First-principles data

[LAK on r²SCAN geometries] a-InGaZnO₄ (low density, 5.24 g/cc), Zn atom (bonded to 4 O; 3.20 Å from the defect) at an O vacancy (charge +2; the missing O was bonded to 1 In, 1 Ga and 1 Zn; nearest metals In at 2.2 Å, Zn at 2.7 Å, Ga at 2.8 Å, Zn at 3.0 Å and Zn at 3.2 Å) (remark: such values missed their lab check; a learned potential made the glass): ⁶⁷Zn quadrupole coupling constant (C_Q) = 21.5 MHz
[r²SCAN+rVV10] O-Mo(NMe2)3* on amorphous SiO₂ (4.1 OH nm⁻²) formed from Mo(NMe2)4 and O-H* by HNMe2 elimination, reaction Mo(NMe2)3* + H2 → MoH(NMe2)2* + HNMe2, in-plane cell area 1.45 nm² (remark: a structure isn't fully relaxed; one patch of a glass that a learned potential made; the slab has a lower form): H–N separation at the saddle point for the bond that forms = 1.28 Å, Mo–H separation at the saddle point for the bond that forms = 1.83 Å, H-H distance at the transition state, for a bond that the reaction breaks = 1.09 Å, dTS(Mo–N) of the bond cleaved in the reaction = 2.05 Å, TS imaginary frequency (lower bound) = 1115 1/cm, ΔE_ZPE of the transition state with respect to the isolated reactants = 0.13 eV